DFT results

Crystal	Symmetry	Case	Theory	Average DOS within approximately ±0.4 eV of the Fermi level [states/eV per atom]
Sn3La5Br	P63/mcm, no. 193	V_Br^0, 36-site supercell	optPBE-vdW	0.923
HfCuP2	P4/nmm, no. 129	Zn_Cu, 1 out of 8	HSE06	0.244